First-principles data

Within r2SCAN meta-GGA, As on Ta's site in Aurivillius-phase SrBi2Ta2O9 (Cmc21) (remark: this charge state isn't settled) is found to have a Bader charge of the As atom in charge state +2 of 2.87 e.